Compound	Space group	Theory	Density [g/cm^3]	Energy relative to competing phases [meV atom⁻¹]	Electronic DOS g(E_F) [per eV per atom]
rhombohedral Hf₃Sc₃Hg₂PbN₅	R3m	DFT-PBEsol	10.84	65	0.49